First-principles data

alpha-quartz SiO2 [No. 154], Cu-for-Si substitution (Cu(Si)), charge -1, spin 1, about C2 symmetry, nucleus: O with 1 Si at 1.58 Å and 1 Cu at 1.81 Å, 1.81 Å from the atom with the most spin, mean of 2 alike by DD-PBE0 on HSE06 geometries → isotropic ¹⁷O hyperfine coupling a -18.6 MHz, axial ¹⁷O hyperfine coupling b (A∥ = a + 2b) -9.19 MHz, quadrupole coupling eQVzz/h of ¹⁷O -3.91 MHz, net spin on the atom (in its Voronoi cell) 0.130 electrons
monoclinic HfO2, Fe-for-Hf substitution (Fe(Hf)), charge -2, spin 2, about C1 symmetry, nucleus: O with 3 Hf at 2.11 to 2.19 Å and 1 Fe at 2.23 Å, 2.23 Å from the atom with the most spin, mean of 2 alike by HSE → isotropic ¹⁷O hyperfine coupling a -7.17 MHz, axial ¹⁷O hyperfine coupling b (A∥ = a + 2b) -1.35 MHz, quadrupole coupling eQVzz/h of ¹⁷O -0.63 MHz, field-gradient asymmetry η 0.51, net spin on the atom (in its Voronoi cell) 0.027 electrons, net s spin on the atom (in its PAW sphere) 0.003 electrons
α-Al2O3, N–vacancy complex (N(O)–V(O)), charge 0, spin 1/2, about C1 symmetry, nucleus: O with 4 Al at 1.85 to 1.97 Å, 3.26 Å from the atom with the most spin by HSE → isotropic ¹⁷O hyperfine coupling a -14.2 MHz, axial ¹⁷O hyperfine coupling b (A∥ = a + 2b) -2.96 MHz, quadrupole coupling eQVzz/h of ¹⁷O 2.26 MHz, field-gradient asymmetry η 0.61, net spin on the atom (in its Voronoi cell) 0.022 electrons, net s spin on the atom (in its PAW sphere) 0.002 electrons
InGaZnO4 [P2/m], Zn on Ga's site next to Zn on Ga's site, Ga and Zn ordered in rows, charge +1, spin 3/2, about Cs symmetry, nucleus: O with 3 Zn at 2.00 to 2.01 Å, with the most spin by HSE → isotropic ¹⁷O hyperfine coupling a -17.9 MHz, axial ¹⁷O hyperfine coupling b (A∥ = a + 2b) -41.4 MHz, quadrupole coupling eQVzz/h of ¹⁷O -13.6 MHz, field-gradient asymmetry η 0.01, net spin on the atom (in its Voronoi cell) 0.831 electrons, net s spin on the atom (in its PAW sphere) 0.013 electrons
monoclinic ZrO2 [P21/c], interstitial N, charge -2, spin 1/2, about C1 symmetry, nucleus: O with 4 Zr at 2.14 to 2.28 Å, 2.89 Å from the atom with the most spin by DD-PBE0 on HSE06 geometries (remark: this charge is never the stable one) → isotropic ¹⁷O hyperfine coupling a -4.19 MHz, axial ¹⁷O hyperfine coupling b (A∥ = a + 2b) -1.63 MHz, quadrupole coupling eQVzz/h of ¹⁷O -0.71 MHz, net spin on the atom (in its Voronoi cell) 0.008 electrons